Compound; Case; Theory; Remark; Result
NH2/NH-terminated β-Si3N4(0001) (6.0 NH2/nm², 6.0 NH/nm²); "etch step (*N)2(*NH)HfF + HF(g) + H2O(g) → (*N)2HfF2···*NH2 + H2O(g) (HF adding across the Hf-N back bond (to *NH), with H2O as the proton's relay; Hf in place of the reacting Si atom; the site also has a dative bond to *NH), 1.50 nm² cell"; rev-vdW-DF2//r2SCAN+rVV10; not checked against measurements; co-adsorption energy of the two reactant molecules (negative if bound) -1.41 eV
α-cristobalite SiO2(101) surface with a single-silanol density of 4.9 nm⁻²; "reaction O-Sb(NMe2)2* + H2O + H2O → O-Sb(NMe2)(OH)* + HNMe2 + H2O (co-reactant's ligand exchange; following O-H* + Sb(NMe2)3 → O-Sb(NMe2)2* + HNMe2; the grafted Sb is bonded to one O of the surface), 1.63 nm² cell"; r2SCAN+rVV10; not checked against measurements; "co-adsorption energy of both molecules before reaction, negative if bound -1.18 eV; net reaction energy including product desorption, from separated reactants to separated products -0.18 eV; E(separated products, best site found) − E(separated reactants) -0.35 eV; reaction energy ΔE, separated reactants → adsorbed products (before desorption) -1.16 eV; overall ΔE for desorbing the two volatile by-products 0.99 eV"